r²SCAN-D4 run on CHA-type AlAsO4 with Mg and a proton finished: binding of NH3 = 159 kJ/mol, binding of H2O = 103 kJ/mol, binding of PH3 = 62.5 kJ/mol
PBE-D3 run on Cd-doped AlPO4 (ATS topology) with a charge-balancing proton finished: binding of NH3 = 122 kJ/mol, binding of H2O = 63.4 kJ/mol, binding of PH3 = 64.3 kJ/mol, largest sphere that passes = 5.7 Å
The DFT code (rVV10) run on Ge-substituted ATO-type GaPO4 in the H form finished: binding of NH3 = 130 kJ/mol, binding of H2O = 83.8 kJ/mol, density = 2.92 g/cm³, largest sphere that passes = 4.0 Å